Simulation summary

Task: estimate the finite-field PBEsol result for those unreacted Si-H bonds that were held in place (9 per cell) around the step Si2H6(g) → Si2H5* + H* (at two bonded surface atoms (bare Ge and bare Ge)) on otherwise H-terminated Si(110) (cell area 1.3 nm²) (remark: not checked against measurements; each bond is taken as a local mode).
Answer: sum of the infrared intensities of their stretching vibrations before the step, for light polarized along the surface normal 65 km/mol

Q: What does finite-field PBEsol give for those unreacted O-H bonds that were held in place (2 per cell) around the step O-H* + SiMe3(OMe) → O-SiMe2(OMe)* + CH4 on amorphous SiO2 with 4.1 OH per nm² (1.5 nm² cell) (remark: not checked against measurements; one small patch, and a learned potential made the glass; the product may have lower forms; each bond is taken as a local mode)?
A: The post-reaction IR intensity summed over their stretching modes, with the field perpendicular to the surface is 14 km/mol.

Task: estimate the finite-field PBEsol result for those unreacted O-H bonds that were held in place (3 per cell) around the step O-H* + MoO2Cl2 → O-MoO2Cl* + HCl on amorphous HfO2 surface with 6.7 OH groups per nm² (cell area 1.2 nm²) (remark: not checked against measurements; one small patch, and a learned potential made the glass; each bond is taken as a local mode).
Answer: sum of the infrared intensities of their stretching vibrations before the step, for light polarized along the surface normal 294 km/mol

Task: estimate the finite-field PBEsol result for those unreacted Ge-H bonds that were held in place (14 per cell) around the step H* + H* → H2(g) (with both atoms from the first of two neighbouring top atoms that aren't dimerised (GeH-H and GeH-H); each site atom also has an outer H) on hydrogen-terminated Ge(001) 2×1 surface (cell area 2.6 nm²) (remark: not checked against measurements; each bond is taken as a local mode).
Answer: sum of the infrared intensities of their stretching vibrations before the step, for light polarized along the surface normal 336 km/mol